Computed values

The (010) surface plane of triclinic CdZn₃Ge₄N₈ [P1] was studied in r2SCAN+rVV10, where its surface energy per unit area equals 1.93 J/m^2.
The (101̄0) surface plane of trigonal Y₃PtAg₂ intermetallic [P3̄m1] was studied in r²SCAN, where its surface energy per unit area equals 1.11 J/m^2.
Within r2SCAN+rVV10, the (21̄1̄3) surface plane of rhombohedral In₂SnBr₆ (indium tin bromide) [R3] is found to have a surface energy per unit area of 0.20 J/m^2.
Within r²SCAN, the (001) surface of CsTmSiS4 [P212121] is found to have a surface energy per unit area of 0.17 J/m^2.
Within r²SCAN, the (110) surface plane of tetragonal Ag₁₆BiGa₇B₈S₃₂ [I4̄] is found to have a surface energy per unit area of 0.29 J/m^2.
The (221) surface plane of orthorhombic La₅Pb₂Sb (lanthanum lead antimonide) [Pbam] was studied in r2SCAN+rVV10, where its surface energy per unit area equals 0.92 J/m^2.
Within r²SCAN, the (321) surface plane of A15 Mo₃Ge is found to have a surface energy per unit area of 2.66 J/m^2.
Within r²SCAN, the (211) surface of Rb2Pt(CN)4 [Imma] is found to have a surface energy per unit area of 0.15 J/m^2.
The (110) surface of Tl9SbTe6 [I4] was studied in r2SCAN+rVV10, where its surface energy per unit area equals 0.31 J/m^2.
Within r2SCAN+U, the (001) surface plane of tetragonal Sr₂GeO₄ (strontium orthogermanate) [I4/mmm] is found to have a surface energy per unit area of 0.68 J/m^2.
The (331) surface plane of cubic YTaRu₂ intermetallic [Fm3̄m] was studied in r²SCAN, where its surface energy per unit area equals 2.14 J/m^2.
The (221) surface plane of cubic Ta₃In intermetallic [Pm3̄n] was studied in r²SCAN, where its surface energy per unit area equals 2.14 J/m^2.
Within r²SCAN, the (101̄0) surface plane of trigonal Tm₃Mg₂Al intermetallic [P3̄m1] is found to have a surface energy per unit area of 1.31 J/m^2.
Within GGA-PBEsol, the (110) surface plane of tetragonal Zr₂Si (dizirconium silicide) [I4/mcm] is found to have a surface energy per unit area of 2.37 J/m^2.
Within r²SCAN, the (112̄3) surface plane of rhombohedral CdGa₄As₄Se [R3m] (remark: may be polar) is found to have a surface energy per unit area of 0.76 J/m^2.
The (101̄7) surface plane of rhombohedral Ni₃Si₄ (nickel silicide) [R3̄m] (no spin) was studied in r²SCAN, where its surface energy per unit area equals 1.48 J/m^2.
The (303̄1) surface plane of hexagonal ScAgIn intermetallic [P6̄2m] was studied in r²SCAN, where its surface energy per unit area equals 1.16 J/m^2.
The (0001) surface plane of 211 MAX phase Zr₂AlC was studied in r²SCAN, where its surface energy per unit area equals 1.90 J/m^2.
Within r2SCAN+rVV10, the (001) surface of Ag2PbHgSe2S2 [C2] is found to have a surface energy per unit area of 0.31 J/m^2.
The (110) surface plane of chalcopyrite CdSnSb₂ was studied in r2SCAN+rVV10, where its surface energy per unit area equals 0.56 J/m^2.
Within r²SCAN, the (210) surface of PdZnIn [Pnma] is found to have a surface energy per unit area of 0.97 J/m^2.
Within GGA-PBEsol, the (10-11) surface of Rb6PdGe2 [R-3m] (remark: perhaps lowered by a distortion) is found to have a surface energy per unit area of 0.15 J/m^2.
The (001) surface plane of orthorhombic Ni₈ZnSi₂ (nickel zinc silicide) [Immm] (no spin) was studied in r²SCAN, where its surface energy per unit area equals 2.17 J/m^2.
Within r²SCAN, the (001) surface plane of monoclinic Be₂GeSiN₄ [Pc] is found to have a surface energy per unit area of 2.34 J/m^2.
Within r²SCAN, the (012) surface plane of orthorhombic BaZnS₂ (barium zinc sulfide) [Pnma] is found to have a surface energy per unit area of 0.51 J/m^2.
Within r²SCAN, the (0001) surface plane of rhombohedral SrHf(BO₃)₂ [R3̄] is found to have a surface energy per unit area of 0.89 J/m^2.
Within r2SCAN+U+rVV10, the (0001) surface plane of trigonal RbFeMo₂O₈ (rubidium iron molybdate) [P3̄] (remark: may be polar) is found to have a surface energy per unit area of 0.83 J/m^2.
The (011̄8) surface plane of rhombohedral SrSn₃Se₄ (strontium tin selenide) [R3̄m] was studied in r2SCAN+rVV10, where its surface energy per unit area equals 0.24 J/m^2.
Within r²SCAN, the (0001) surface plane of rhombohedral Li₂CuIn₂ intermetallic [R3̄m] is found to have a surface energy per unit area of 0.51 J/m^2.
Within r²SCAN, the (100) surface plane of monoclinic Tb(SO₃)F [P2₁/m] is found to have a surface energy per unit area of 0.56 J/m^2.
The (0001) surface of ScRu2 [P63/mmc] was studied in r2SCAN+rVV10, where its surface energy per unit area equals 2.64 J/m^2.
Within r2SCAN+rVV10, the (111) surface plane of cubic La₃TiO (lanthanum titanium oxide) [Pm3̄m] is found to have a surface energy per unit area of 1.10 J/m^2.